Compound & Symmetry & Functional & Calculated bandgap [eV] \\
\hline
IrPt$_{5}$ & C2/m & HSE & 0.00 \\